First-principles data

NiSi2 in Fm-3m, fluorite-type structure, in tension along [100], other stresses relaxed / RPBE (remark: not checked against measurements; in r2SCAN an instability sets in before the peak) / critical engineering strain εc at peak tensile stress: 62.5 %